Simulation summary

Calculations on barium strontium zirconium oxide (BaSrZr2O6) in Pmn21 with rigid-ion Morse (force field) (remark: doubtful) yield a ΔE_mix vs. Pnma SrZrO3 and Pnma BaZrO3 of 11.00 meV per atom.
Calculations on the Se_N defect (site 6 of 6) in indium gallium aluminum nitride (In2GaAl3N6) in P3m1 (4.17% Se-doped) with PBEsol yield a calculated widest DOS gap near the Fermi level E_F of 1.120 eV and a calculated occupied-unoccupied gap of 0.000 eV.
Calculations on a (010)-oriented surface of rhodium silicide (RhSi) in P21/c (slab thickness = 6.9 Å) with PBE yield an average nearest-neighbor distance of 2.382 Å, a z_max − z_min of the slab's atomic positions of 5.215 Å and a closest atom–atom distance of 2.344 Å.
Calculations on the (100) surface of LaRhSi3 in I4mm (12.7 Å film) with r²SCAN yield a DOS within ~0.2 eV of E_F of 0.347 states/eV per atom.
Calculations on a (001)-oriented surface of rock-salt AgCl in Fm-3m (slab thickness = 16.9 Å) with PBE yield an ionization energy of 5.55 eV. When AgCl (Fm-3m) is measured, the ionisation energy is 7.55 eV (UPS).
Calculations on AlNZr2 MAX phase with PBEsol yield a volume of 16.1 Å³ per atom.
With PBEsol, we obtain for niobium chromium aluminum carbide (NbCrAlC) in P-6m2 a DOS within ~0.2 eV of E_F of 0.654 states/eV per atom.
Calculations on iron nickel oxide (FeNi3O4) in Pm-3m with PBE (remark: not the ground state) yield a magnetic moment per atom of 1.24 μB per atom.